Computed values

With HSE, we obtain for Cu2ZnSnS4 (space group I-4) a lattice constant a of 5.448 Å, a lattice constant c of 10.87 Å, a density of 4.523 g/cm³, a mean distance to the nearest neighbour of 2.343 Å, a shortest distance from Zn to its first shell of neighbours of 2.351 Å and a longest distance from Zn to its first shell of neighbours of 2.351 Å. In the lab, it shows a = 5.434, c = 10.838 Å (single crystal, off-stoichiometric, Cu/(Zn+Sn)=0.99, Zn/Sn=0.90) and a density of 4.49 g/cm³ (tetragonal, directly measured density).